crystal, space group, system, theory, lowest optical phonon at the zone centre (negative if imaginary) [cm⁻¹]
YSc2InN, P4/mmm, +1.5% uniaxial strain parallel to [110], DFT-LDA, 112.2
PdSn, P63/mmc, -, r2SCAN meta-GGA, 104.3
Cd5Se3Te2, Imm2, -, bond-order (force field), 43.56
NbMn4Pb, F-43m, -, r2SCAN meta-GGA, -57.25